Computed values

| crystal | symmetry | system | functional | remark | work function φ [eV] |
|---|---|---|---|---|---|
| RhGa4 | P-421c | (001) surface, 13.0 Å film | optB88-vdW | - | 4.53 |
| ZrB2 | - | (10-11)-oriented film, t ≈ 13 Å, outermost Zr atoms replaced with Ta | hybrid DFT (HSE06) | - | 4.51 |
| CaTl3 | Pm-3m, #221 | (111) surface, thickness t = 5.5 Å | hybrid DFT (HSE06) | doubtful | 3.69 |
| MnRhTe | F-43m, #216 | (110) surface, thickness t = 8.6 Å | hybrid DFT (HSE06) | - | 4.57 |
| SrSc4Zn5 | P4/mmm, #123 | (110) surface, thickness t = 7.2 Å | DFT (PBEsol) | - | 3.59 |
| ZrCoNiSn | F-43m, #216 | (110) surface, thickness t = 4.4 Å | DFT (LDA) | - | 4.11 |
| PtPd5GeSi2 | Amm2, #38 | (010) surface, thickness t = 5.6 Å | DFT (PBEsol) | doubtful: the k-mesh, or the interpolation on it, may be too coarse | 4.78 |
| ordered Zr0.5Ti1.5N | Amm2, #38 | (010) surface, thickness t = 13.9 Å | DFT (LDA) | - | 3.65 |
| BiTeSe4 | P-1, #2 | two-dimensional structure, 2-layer slab | r²SCAN-L | - | 5.79 |
| CaFeNiAs2 | - | (100)-oriented film, t ≈ 8 Å, outermost As atoms replaced with Sb | DFT (PBEsol) | - | 4.05 |
| Zr2InN | R-3m, #166 | (11-20) surface, thickness t = 8.1 Å | r²SCAN+SOC | - | 3.39 |
| CoAu2Zn5 | - | (100)-oriented film, ~8 Å thick, indexed on the ordered crystal's axes, outermost Au replaced by Pt | DFT (PBEsol) | - | 4.60 |
| FeIr2Pt | - | (100)-oriented film, thickness ≈ 8 Å | DFT (r2SCAN) | - | 5.17 |
| Zr2Co2Sn | P4/mbm | (100) surface, 3.5 Å film | MGGAC | - | 3.55 |
| PtAg | Pmmn, #59 | (010) surface, thickness t = 7.1 Å | DFT (r2SCAN) | - | 5.01 |
| LaSb2 | P21/c | (010) surface, 3.6 Å film | DFT (PBEsol) | - | 3.49 |
| ordered W0.25Mo0.75 | Fm-3m, #225 | (110) surface, thickness t = 6.7 Å | DFT (r2SCAN) | - | 4.69 |
| Pt7Ag4 | C2/m, #12 | (001) surface, thickness t = 6.7 Å | SG4 | - | 5.44 |
| β-MoB | Cmcm | (100) surface, 7.8 Å film | DFT (r2SCAN) | - | 4.36 |
| LuVO4 | - | (001)-oriented film, ~8 Å thick, indexed on the ordered crystal's axes, outermost O replaced by Se | DFT (PBEsol) | - | 4.84 |
| CrRh2 | Cmcm | (001) surface, 10.5 Å film | r²SCAN-L | - | 4.90 |
| CaCu4Zn2 | I4/mmm, #139 | (101) surface, thickness t = 11.7 Å | WC | - | 4.10 |
| NiAuSn2 | Pmmn, #59 | (001) surface, thickness t = 9.0 Å | DFT (PBEsol) | - | 4.60 |
| Nb4VGa3 | I4/mcm, #140 | (101) surface, thickness t = 11.1 Å | DFT (PBEsol) | - | 4.08 |